Q: What does r²SCAN+rVV10 give for an isolated slab with 2 metal-atom layers built from bulk P21/c HfO$_2$ in the (001) orientation (bare) (remark: not checked against measurements; it may have no barrier to the lower form; only metastable)?
A: The spacing between cation layers 1 and 2 (counted from the face with the higher vacuum level) is 2.604 Å.

Task: estimate the hybrid DFT (HSE06) result for a Si atom (bonded to 1 O at 1.70 Å and 1 N at 1.71 Å with an angle of 104°; 0.0 Å from the defect's centre; 0.2 Å into the amorphous Si3N4 from the interface) at a Si dangling bond (backed by two N and one O) (charge -1; 0.2 Å into the amorphous Si3N4 from the interface) in a stack of SiO$_2$ on the Si$_3$N$_4$ substrate (remark: one small model of the interface).
Answer: intrinsic-atomic-orbital (IAO) charge of Si (ground state) 0.80 e